According to PBEsol, Sc4P2SbAsO16 (Immm, #71) (under uniaxial strain of +2.4% in the [010] direction) has a strong-absorption edge at α = 10 × 10⁴ cm⁻¹ of 4.442 eV, a 589 nm reflectivity of 15.39 %, a refractive index at a wavelength of 589 nm of 2.288, an imaginary part of the refractive index at 589 nm of 0.075, a refractive index at a wavelength of 193 nm of 2.296 and an imaginary part of the refractive index at 193 nm of 0.872.